- Nb2PdS6 in C2/m, substitutional W on the Nb site, 1 out of 6: r2SCAN+D3(BJ) energy of substitution 1.80 eV
- V3Ta3Si2 in R32: PET-OMat-S (machine-learned potential) cell volume per atom 15.0 Å³ per atom